crystal, space group, system, functional, total spin population on the B atoms [electrons], total spin population on the N atoms [electrons]
h-BN, P63/mmc, "vacancy of B, at the measured lattice, charge -2, spin 1/2, about Cs symmetry", hybrid DFT (HSE06), 0.01, 0.99